InGaZnO$_{4}$ (amorphous, low density, 5.24 g/cm³), H atom (neighbours Ga at 1.72 Å (which has 4 O), Zn at 1.74 Å (3 O); nearest O at 2.48 and 2.61 Å) at an O vacancy holding one H (charge 0; as H on metal; the missing O was bonded to 2 Ga and 1 Zn; nearest metals Ga at 1.7 Å, Zn at 2.0 Å, Ga at 2.3 Å, Zn at 3.0 Å and Zn at 3.4 Å) by LAK on r2SCAN geometries (remark: not checked against measurements; a learned potential made the glass; it may ionize in a larger cell; this form is never the stable one in HSE06) -> A$_{iso}$(¹H) 9.6 MHz, ¹H hyperfine coupling tensor principal component (smallest in magnitude) 8.5 MHz, ¹H hyperfine interaction along the principal axis of second-strongest coupling 8.8 MHz, principal hyperfine parameter A$_{ii}$ of ¹H (largest in magnitude) 11.6 MHz